We ran PBEsol ΔSCF on r2SCAN+rVV10 geometries on a C atom (bonded to H, O and 2 C) of intact adsorbed AlMe2(OiPr) on amorphous SiO2 with 4.1 OH per nm² (coverage 0.69 per nm²) (remark: not checked against measurements; one small patch, and a learned potential made the glass; the surface is metastable, as it has a lower form; at best metastable, as a reacted form is lower) and found that its chemical shift of the C 1s binding energy against C with H, O and 2 C neighbours in a free dimethylaluminium isopropoxide (DMAI) molecule is 0.76 eV.